DFT results

| compound | space group | functional | formation enthalpy [eV per atom] |
|---|---|---|---|
| trigonal Sn2O | P-3m1, #164 | MS-B86bl | -0.38 |